Simulation summary

[PBEsol0] indium aluminum nitride (InAlN2) (space group P3m1, #156): calculated band gap = 2.72 eV; vs lab value: Al0.5In0.5N (alloy, wurtzite, P63mc): optical gap = 2.56 eV (film, sputtered on sapphire, degenerate n-type 10^20-10^21 cm-3, Burstein-Moss shifted)
[AM05] potassium lithium bismuth oxide (KLiBi2O6) (space group R32, #155), in the KLiNb2O6 lattice: calculated band gap = 0.55 eV
[r2SCAN+D3(BJ)] indium gallium antimonide (InGa6Sb7) (space group Imm2, #44), +1.5% strain applied along the [010] axis: calculated band gap = 0.26 eV
[rev-vdW-DF2] Ge2SbScSe5 (space group P3m1, #156): calculated band gap = 0.59 eV
[HSE06@PBE] cesium silver yttrium chloride (Cs2AgYCl6) (space group Fm-3m, #225): calculated band gap = 5.48 eV
[rev-vdW-DF2] Sc2Ge2Te5 (space group P-3m1, #164), -1.2% isotropic strain within the (0001) plane: calculated band gap = 0.53 eV
[vdW-DF2] scandium gallium nitride (Sc3Ga2N5) (space group I4/mmm, #139) (remark: doubtful: the gap is so narrow that the bands may be crossed or inverted): calculated band gap = 0.07 eV
[PBE+SOC] Zn-Y-Ag compound ZnY6Ag (space group P-6m2, #187): calculated band gap = 0.00 eV
[HSE06@PBE] HfSn3S8, sheet: calculated band gap = 1.71 eV
[GGA-PBE] Tl2InGaSe4 (space group I-42m), +4.5% uniaxial strain along [001]: calculated band gap = 0.85 eV
[GGA-PBEsol] vanadium tantalum molybdenum silicide (V2TaMoSi4) (space group Pmm2, #25): calculated band gap = 0.00 eV
[PBE0] scandium indium nitride (Sc3InN4) (space group C2/m, #12): calculated band gap = 2.57 eV